According to PBEsol on HSE06 geometries, an interstitial sodium atom adjacent to a gallium atom occupying a silicon lattice site in α-quartz silica (P3221) (charge +1, spin 1/2, about C1 symmetry, nucleus: O with 1 Si at 1.70 Å and 1 Ga at 1.97 Å, with the most spin) (remark: HSE06, which gave the structure, may spread the hole too far) has an isotropic hyperfine parameter a for ¹⁷O of -20.6 MHz, an anisotropic part b of the ¹⁷O hyperfine interaction (A∥ = a_iso + 2b) of -82.5 MHz, a C_Q(¹⁷O) of -7.05 MHz and a Voronoi spin population of the atom of 0.553 electrons. According to B3LYP-D4/C-PCM, the first transition state in the aqueous oxidation of the Si-H bond of Si(OH)3-H by ClO⁻ (3 further explicit waters, etchant at 1 mol/L, multistep oxidation; at this point: Si-O forms) has a Si–H distance to the leaving group of 1.471 angstrom, an imag. freq. (abs. value) of 68 cm⁻¹, a length of the partially formed Si-O bond of 2.239 angstrom and an entering group–reaction centre–leaving group angle of 79 degrees. According to r²SCAN, a nitrogen atom occupying an oxygen lattice site in anatase titanium dioxide (spin-polarized, total moment 1 μB at charge state +2 and 0 μB at charge state +1, not the lowest-energy structure but a metastable one at charge state +1) (remark: one charge is never the lowest (negative U); it has rearranged away from the named sites; a lower electronic state was found; the host also self-traps holes; such energies were too low in their lab check) has a vertical PL energy, valence band hole captured by the defect at q = +1 of 0.85 eV. At the r²SCAN level, an In atom (bonded to 5 O; 2.45 Å from the defect) at an O vacancy (charge +2; the missing O was bonded to 2 In and 1 Zn; nearest metals In at 2.4 Å, In at 2.4 Å, Zn at 2.7 Å, Zn at 3.0 Å and Zn at 3.4 Å) in a-InZnO (In:Zn = 1:3) (remark: not checked against measurements; a learned potential made the glass; without the cell's charged background, about 0.2 eV higher per unit of positive charge; with the core hole its sign may differ) shows an initial-state contribution to the In 1s binding energy shift from the average over In atoms in the defect-free film of 0.42 eV and an In 1s binding energy shift in the initial-state approximation, relative to the same atom without the defect of 0.27 eV. At the RPBE ΔSCF on r²SCAN+rVV10 geometries level, an O atom (in a molecule with no bond to the surface; bonded to C and Hf; O-C 1.39 Å, O-Hf 1.90 Å) of intact adsorbed Hf(OMe)4 on H/Ru(0001) (1 ML, fcc hollow) (coverage 0.99 × 10¹⁴ cm⁻²) (remark: not checked against measurements; the hole is probably overscreened in this small cell) shows a core-level O 1s binding-energy shift (relative to O bonded to C and Hf in gaseous Hf(OMe)4, after adding the adsorbate-free surface's work function) of 0.33 eV. At the r²SCAN level, interstitially incorporated P in amorphous Ru50Ti50 (largest interstitial voids as initial sites, relaxed, arithmetic mean over sites) (remark: not checked against measurements; a learned potential made the glass; the glass settled further at some sites) shows a dissolution energy relative to bulk P of -2.10 eV and a saddle-point solution energy of the lowest-barrier hop vs. bulk P of -1.11 eV. According to PBEsol, the band of the twist of NH2 bonded to Hf and Si (mixed with the rock of NH2 bonded to Hf and Si; Si-N stretch of NH2 bonded to Si; the 2nd highest in wavenumber of 3 such; one mode per cell) at the reacting site after the step N-H* + HfBr4 → N-HfBr3* + HBr on β-Si3N4(0001) with 6.0 NH2 and 6.0 NH per nm² (1.5 nm² cell) (remark: such values missed their lab check in r2SCAN+rVV10; the product may have lower forms) has a vibrational frequency in the harmonic approximation of 848 cm⁻¹. According to one-shot HSE06 on r²SCAN+rVV10 orbitals and geometries, an unsupported (100) thin film of β-phase (C2/m) Ga2O3 with a thickness of 6 cation layers (indexed on a 12.2 × 3.0 × 5.8 Å cell, 2×1 cell, bare, doped with 2 N for O and 1 O vacancy per 35 Å² cell, dopants in the middle layers) (remark: not checked against measurements) has an E_sol (NH3 in, H2O out) of 2.031 eV per N. According to HSE06, an indium atom occupying a gallium lattice site adjacent to an iron atom occupying a gallium lattice site in wurtzite gallium nitride (P63mc) (charge +1, spin 2, about Cs symmetry, nucleus: Ga with 4 N at 1.93 to 1.96 Å, 3.24 Å from the atom with the most spin, mean of 2 alike) (remark: the isotropic part lacks core polarization) has a smallest-magnitude principal value of the ⁶⁹Ga hyperfine tensor of 10.5 MHz, a ⁶⁹Ga A-tensor eigenvalue of intermediate magnitude of 11.2 MHz and a largest-magnitude principal value of the ⁶⁹Ga hyperfine tensor of 16.2 MHz. At the r²SCAN+rVV10 level, a rearranged form of bare monoclinic HfO2(001), after adsorbing 8.5 HBr per nm² (1.05 nm² cell) (remark: a rebuilt layer, which a real surface needn't reach; from a provisional projection) shows an avg. ICOHP (O–Hf back bonds, intact), before modification, surface O binding 1 added H of -5.67 eV and a final-state average ICOHP of the unbroken back bonds to Hf of surface O atoms having 1 added H neighbours of -4.29 eV. According to binary-encounter-Bethe (BEB) theory on G0W0 levels//ωB97X-D3(BJ), gaseous NF3 (name: nitrogen trifluoride) (remark: this method missed its lab check) has a maximum total electron-impact ionization cross section of 5.18 Å². According to r²SCAN, an In atom (bonded to 6 O; 3.75 Å from the defect) at interstitial H (charge -1; as H on metal; nearest metals Zn at 1.6 Å, In at 1.8 Å, Zn at 2.4 Å, Zn at 2.9 Å and Zn at 3.1 Å) in a-InZnO (In:Zn = 1:2) (remark: not checked against measurements; a learned potential made the glass; usually not the lowest form at this charge; without the cell's charged background, about 0.2 eV higher per unit of positive charge; with the core hole its sign may differ) has an initial-state contribution to the In 1s binding energy shift from the average over In atoms in the defect-free film of -0.23 eV and an In 1s binding energy shift in the initial-state approximation, relative to the same atom without the defect of -0.14 eV. According to r²SCAN on HSE06 geometries, a zinc atom occupying an aluminum lattice site adjacent to a carbon atom occupying an aluminum lattice site in sapphire (alumina) (charge +2, spin 1, about C1 symmetry, nucleus: Al with 6 O at 1.79 to 2.00 Å, 3.32 Å from the atom with the most spin) has a quadrupole coupling constant C_Q(²⁷Al) of -3.86 MHz and a Voronoi spin population of the atom of -0.008 electrons. According to HISS, oxygen vacancy near the a-Al2O3/a-SiO2 interface (0.5 Å into the amorphous SiO2 from interface 1, total charge 0, reaction: the O vacancy + H2 → 2 H on its cations) (remark: one path at one site in one model; not checked against measurements) has an initial-state energy relative to the isolated neutral site and gas-phase H2 of 0.00 eV, a saddle-point energy relative to the neutral site and H2 at infinite separation of 2.54 eV and a final-state energy relative to the isolated neutral site and gas-phase H2 of -0.45 eV. According to HSE06 on r²SCAN geometries, an In atom (with a share of the trapped electrons; neighbours O at 2.11, 2.17 and 2.20 Å; nearest metal In at 2.98 Å; 2.42 Å from the defect) at interstitial H (charge -1; as a hydroxyl; nearest metals Zn at 2.2 Å, In at 2.4 Å, In at 2.6 Å, In at 2.8 Å and Ga at 3.3 Å) in amorphous In-Ga-Zn-O (In:Ga:Zn = 2:3:1) (remark: such values missed their lab check, which had only other elements; a learned potential made the glass; metals trap two of the electrons, and in HSE06 such forms are almost never as stable as charge +1) has a ¹¹⁵In NQCC (C_Q) of -368 MHz and an asymmetry η_Q of the quadrupole coupling tensor of 0.27. According to r²SCAN, Mg diffusion along the coincidence-site-lattice interface between Ru(0001) and Ti-terminated TiN(111) (16:13 lattice match, 13.9° rotation, strains of 0.3% and 0.3% in TiN) (remark: this method missed its lab check; an idealized interface) has a ΔE for moving the solute from its most stable bulk Ru site to the segregation site (negative = downhill) of -0.35 eV. According to RPBE at r²SCAN's lattice, an interstitial hydrogen atom adjacent to a magnesium atom occupying a gallium lattice site in zinc-blende gallium phosphide (Cs-symmetric defect, net charge 0) (remark: the cell may be too small) has a bond length r(H–P) at the defect centre (64-site cell, one-point Brillouin-zone sampling) of 1.433 angstrom and a bond length r(Mg–H) at the defect centre (64-site cell, one-point Brillouin-zone sampling) of 1.908 angstrom. According to PBE0-D3(BJ)/SMD//B3LYP-D4, the wet-etch step in which aqueous HF2⁻ breaks the Si-O bond of the SiO2 cluster model Si(OH)3-OSi(OH)2F (extra explicit waters: 3, etchant: 1 M, mechanism: associative) (remark: this method missed its lab check) has a Gibbs free energy barrier at 25 °C (largest rise from the reactants or any preceding minimum) of 55.5 kJ/mol and a base-10 logarithm of the per-bond Eyring rate in s⁻¹ at 25 °C and an etchant concentration of 1 mol L⁻¹ of 3.1. At the HSE06 ΔSCF on r²SCAN geometries level, an O atom (neighbours Ga at 1.87 Å (which has 4 O), Ga at 1.90 Å (5 O), Zn at 2.00 Å (4 O)) in amorphous In-Ga-Zn-O (In:Ga:Zn = 1:4:1) (quenched, defect-free, sample ID 4) (remark: not checked against measurements; a learned potential made the glass) shows an oxygen 1s core-level binding energy minus its mean value in the film without defects of -0.33 eV. At the ωB97M-V/SMD//B3LYP-D4 level, Cd-Se bond oxidation in an aqueous medium with H2O2 as the oxidizing agent (CdSe represented by a Cd(OH)(H2O)2-SeH cluster) (3 further explicit waters, etchant at 1 mol/L, a second alternative to the lowest path found, multistep oxidation) (remark: this method missed its lab check; the vibrations don't confirm a saddle; probably too high, as this functional overestimates saddles with a long O-O bond; the metal has fewer neighbors than in many solids, so may react far more easily than its film; the metal may hold too few waters; ωB97M-V's barriers on metals are below measured ones) shows a Gibbs free energy barrier at 25 °C (largest rise from the reactants or any preceding minimum) of 125.5 kJ/mol. According to r²SCAN ΔSCF on r²SCAN+rVV10 geometries, an S atom (in OS; bonded to O, and to Ta of the surface) of reacted SOCl2 (split into OS (on Ta) and 2 × Cl (on Ta)) on TaN(100) (cubic, clean, distorted) (coverage 0.65 × 10¹⁴ cm⁻²) (remark: not checked against measurements; the thin slab distorts; the surface is metastable, as it has a lower form; the slab is probably too thin, so it may be 0.4 eV off; other products may be lower) has a ΔBE(S 2p3/2) vs. S bonded to O and 2 Cl in SOCl2(g) (adsorbate-free surface work function added) of -8.98 eV, an initial-state part of the S 2p3/2 shift (relative to S bonded to O and 2 Cl in gaseous SOCl2, after adding the adsorbate-free surface's work function) of -5.43 eV and a final-state (screening) part of the S 2p3/2 shift (relative to S bonded to O and 2 Cl in gaseous SOCl2, after adding the adsorbate-free surface's work function) of -3.55 eV. At the ωB97M-V/SMD//B3LYP-D4 level, Si-C bond breaking by aqueous F⁻ etchant on SiC or SiCO (both represented by the SiF3-CH2Si(OH)3 cluster) (microsolvated by 3 extra waters, 1 mol/L etchant, associative route, not the most favorable path found) (remark: this method missed its lab check; the vibrations don't confirm a saddle) shows a Gibbs free energy barrier at 25 °C (largest rise from the reactants or any preceding minimum) of 127.5 kJ/mol. According to r²SCAN ΔSCF on r²SCAN+rVV10 geometries, a surface Pd atom (bonded to 9 Pd, and to O of the adsorbate; 0.1 Å above the adsorbate-free surface's top heavy atom; one of 3 alike) beside intact adsorbed RuO4 on Pd(111) (clean surface) (coverage 0.95 × 10¹⁴ cm⁻²) (remark: its lab check passed, but had no case like this) has a Pd 3d5/2 binding energy (referenced to the Fermi level, calibrated to one measured line) of 335.39 eV, a palladium 3d5/2 core-electron binding energy shift (ΔCEBE) from the same level in the substrate of 0.31 eV, an initial-state component of the Pd 3d5/2 binding energy shift with respect to the substrate line of 0.21 eV and a core-hole screening contribution to the Pd 3d5/2 BE shift relative to the substrate signal of 0.10 eV. At the r²SCAN+rVV10 level, a surface Au atom (bonded to 9 Au, and to Cl of the adsorbate; level with the adsorbate-free surface's top heavy atom; one of 3 alike) beside the adsorbed product of the step SiH2Cl2 → SiH2Cl* + Cl* on bare Au(111) (coverage 0.86 per nm²) (remark: the real surface's full reconstruction is left out; the product may have lower forms) shows a smallest bond length d(Au–Au) of 2.80 angstrom, a maximum Au–Au bond length of 3.19 angstrom and a r(Au_surf–Cl_ads) of 2.64 angstrom. At the harmonic transition-state theory on RPBE//rev-vdW-DF2 level, dissociation of adsorbed Hf(N(CH3)2)3(NH) into adsorbed Hf(N(CH3)2)3 and adsorbed NH on Hf/N-terminated HfN(100) shows a log10 of the forward rate coefficient in s⁻¹ at 200 °C of -10.6, a log10 of the forward rate coefficient in s⁻¹ at 300 °C of -6.6, a log10 of the forward rate coefficient in s⁻¹ at 400 °C of -3.8 and a log10 of the reverse rate coefficient in s⁻¹ per surface site at 300 °C, for unit coverages of the reacting species of 7.4. At the r²SCAN-D4/SMD//B3LYP-D4 level, the aqueous cleavage of the Sc-O bond of Sc(OH)F(H2O)-OSc(OH)2(H2O) (a cluster model of Sc2O3) by acid hydrolysis with H3O⁺ (3 further explicit waters, etchant at 1 mol/L, hydrolysis) (remark: this method missed its lab check; the change with temperature is unreliable; the metal has fewer neighbors than in many solids, so may react far more easily than its film; the metal may hold too few waters; ωB97M-V's barriers on metals are below measured ones; forms with a further bridge, which can be much lower, were left out) shows a base-10 logarithm of the per-bond Eyring rate in s⁻¹ at 80 °C and an etchant concentration of 1 mol L⁻¹ of 6.8 and a base-10 logarithm of the per-bond Eyring rate in s⁻¹ at 160 °C and an etchant concentration of 1 mol L⁻¹ of 7.8. At the r²SCAN+rVV10 level, wurtzite AlN with Zn on 16.7% of the cation sites and Ti on 16.7% of the cation sites ((0001) film at +2% biaxial strain, one quasi-random Al32Zn8Ti8N48 cell, uniform polarization reversal through the layered hexagonal structure) (remark: this method missed its lab check; real films switch at far lower fields) shows a forward-switching intrinsic E_c, from the steepest gradient of the energy–polarization path of 20.0 MV/cm and an intrinsic E_c from the steepest slope of the path (backward) of 19.3 MV/cm. At the r²SCAN level, Zn substituting for Al at the Σ5 (310)[001] symmetric tilt grain boundary in θ-CuAl2 (1.1 at/nm² of solute) (remark: not checked against measurements; may include another fault beside the boundary) shows a segregation energy at the most favorable site relative to the corresponding bulk CuAl2 site, negative if segregating of -0.23 eV. At the harmonic transition-state theory on RPBE//rev-vdW-DF2 level, surface decomposition of CH3CH2CH2CH3* to CH3CH2CH2CH2* + H* on the Al termination of Ni2Al3(10-11) shows a log10 of the reverse rate coefficient in s⁻¹ per surface site at 300 °C, for unit coverages of the reacting species of 1.2 and a log10 of the fraction of gas-phase collisions with the surface that lead to reaction at 300 °C of -14.0. At the HSE06 level, a selenium monovacancy in zinc-blende ZnSe (M_tot = 0 μ_B at q = +2, M_tot = 1 μ_B at q = +1) (remark: one charge is never the lowest (negative U); one vibration describes it poorly; from an extrapolated curve; such barriers missed their lab check, and real ones can be far lower) shows a classical activation energy for electron capture at charge +2, from the CC diagram of 0.02 eV, a nonradiative electron capture barrier in the Marcus approximation, charge state +2 before capture of 0.04 eV and a Marcus hole-capture barrier, q = +1 of 0.27 eV. According to TASK, an As vacancy near the interface of Al2O3 on Ga-terminated GaAs(001) (1.7 Å into the GaAs from interface 1, the upper cation-terminated (001) face of GaAs against Al2O3) (remark: one site in one model; shallow levels aren't counted; the defect moves or rebonds away from this site; includes a wider rearrangement of the stack; a lower state of another sort isn't counted) has a thermodynamically stable charge state for E_F at the GaAs valence band maximum of 1 e and a favored charge state under n-type-limit conditions, E_F = E_C of GaAs of -3 e. At the harmonic transition-state theory on rev-vdW-DF2 level, the reaction Si3H8* → SiH3SiH2SiH2* + H* on Si-terminated CoSi2(111) precovered with 3.6 CO per nm² (1.12 nm² cell) (remark: this method missed its lab check on clean surfaces' barriers) shows a log10 of the forward rate coefficient in s⁻¹ at 200 °C of 6.0, a log10 of the forward rate coefficient in s⁻¹ at 300 °C of 7.0, a log10 of the forward rate coefficient in s⁻¹ at 400 °C of 7.7, a log10 of the reverse rate coefficient in s⁻¹ per surface site at 300 °C, for unit coverages of the reacting species of 3.1 and a log10 of the reactive sticking coefficient at 300 °C, neglecting site blocking by the layer of -5.8.